DFT results

With r²SCAN+rVV10, we obtain for Si$_{2}$Cl$_{6}$ adsorbed on Ge(100)-(2×1) with one OH and one H per dimer, all OH on the same side of the row (coverage 0.78 × 10¹⁴ cm⁻², molecular state) (remark: partly dissociated, with a bond stretched by over 18%) a shortest bond from adsorbate Si to surface O of 1.71 Å, a shortest hydrogen bond (O-H···Cl, from the surface's H to the acceptor) of 2.53 Å, a largest change in Si-Cl bond length on adsorption of 0.429 Å and a largest change in Si-Si bond length on adsorption of 0.016 Å.